DFT results

monoclinic In₃GaSe₄ (space group Pm, No. 6) by SevenNet-0+D3(BJ) (machine-learned potential) → average volume per atom 28.4 A^3/atom
tetragonal Ni₂AuZn (space group I4/mmm, No. 139) by PET-OMat-S (machine-learned potential) → average volume per atom 13.2 A^3/atom